First-principles data

When electron transport in HgMgSeS (R3m, No. 160) is calculated with HSE06 + SOC, the maximum power factor per unit relaxation time (PF/τ) at 300 K is 1.4 ×10¹⁰ W/(m K² s), the maximum power factor per unit relaxation time (PF/τ) at 600 K is 3.9 ×10¹⁰ W/(m K² s) and the maximum power factor per unit relaxation time (PF/τ) at 900 K is 7.0 ×10¹⁰ W/(m K² s).